First-principles data

r2SCAN+rVV10 with HSE06 band edges gives a F-43m InP(100)/I-4 InPS4(100) heterostructure a VBO (film relative to the substrate) of 1.15 eV and a CBO (film relative to the substrate) of -0.937 eV. r2SCAN+rVV10 with HSE06 band edges predicts that a P2_1/m Zn3Mo2O9(001)/C2/m AlNbO4(20-1) heterostructure has a VBO (film relative to the substrate) of -0.649 eV and a CBO (film relative to the substrate) of -1.36 eV. r2SCAN+rVV10 with HSE06 band edges predicts that the interface between Pd(001) and baddeleyite-structured ZrO2(−111) has an Ec − EF at the interface of 2.13 eV. r2SCAN+rVV10 gives I41/amd Sn(100) on P6/mmm Li3N(11-20) a d_min (film–substrate) of 2.21 Å and an interface dipole of 1.35 eV. r2SCAN+rVV10 predicts that an I4/mmm MoSi2(001)/Pnma Ca3AsN(001) stack, lattice match 2 has a d_min (film–substrate) of 2.70 Å and an interface dipole of 2.45 eV. r2SCAN+rVV10 with HSE06 band edges gives P6/mmm TiB2(10-12) on I-42d AgGaTe2(110) (remark: this method failed a lab check: a barrier's change between two metals on one substrate) an Ec − EF at the interface of 0.362 eV and an EF − Ev at the interface of 0.697 eV. r²SCAN gives TlIn3Se4 (space group I422) a modulus of rigidity of 14 GPa and a modulus of elasticity of 36 GPa. r2SCAN+rVV10 with HSE06 band edges predicts that Fm-3m Au(100) on an I4/mmm SnF4(001) substrate (remark: this method failed a lab check: a barrier's change between two metals on one substrate) has an Ec − EF at the interface of 0.0428 eV and an EF − Ev at the interface of 5.50 eV. r2SCAN+rVV10 gives Pmc21 AlGaN2(010) [wurtzite (10-10)] on Fm-3m MgS(100), fit 2 an ideal work of separation of 0.939 J/m^2, a d_min (film–substrate) of 2.14 Å and an interface dipole of 0.455 eV. r2SCAN+rVV10 with HSE06 band edges gives a Pnma Li3PO4(100)/P-3m1 CaMg2Bi2(01-11) heterostructure, lattice match 2 a VBO (film relative to the substrate) of -2.86 eV and a CBO (film relative to the substrate) of 4.54 eV. r2SCAN+rVV10 with HSE06 band edges gives P6/mmm TiB2(0001) on F-43m AlAs(111)A (remark: this method failed a lab check: a barrier's change between two metals on one substrate) an Ec − EF at the interface of 0.776 eV and an EF − Ev at the interface of 1.20 eV. r2SCAN+rVV10 with HSE06 band edges predicts that P63/mmc K3P(10-10) on P63mc ZnO(11-20) has a VBO (film relative to the substrate) of 2.26 eV and a CBO (film relative to the substrate) of 0.609 eV.